Ta substituting for Ti in LiNbO3-type MgTiO3 (R3c) (1 in 8) was studied in HLE17, where its net spin moment of the cell equals 1 μB and its largest spin moment on one atom equals 0.239 μB.

Within r²SCAN+D3(BJ)-ATM, substitutional sodium on the aluminum site in 2H-AlN (substituted fraction x = 1/24) is found to have a net spin moment of the cell of 2 μB and a largest spin moment on one atom of 0.466 μB.

A neutral cadmium-site vacancy in ordered Mg0.5Cd0.5S (P-4m2, #115) (32-atom simulation cell) was studied in PBEsol+D3(BJ), where its net spin moment of the cell equals 1.986 μB and its largest spin moment on one atom equals 0.192 μB.

Substitutional selenium on the iodine site in NaH4O2I (P-1, #2) (substituted fraction x = 1/6) was studied in DFT-r2SCAN, where its net spin moment of the cell equals 1 μB and its largest spin moment on one atom equals 0.520 μB.